Calculated properties

WSnS4 in P3m1 by optB88-vdW → atomic volume 21.1 A^3/atom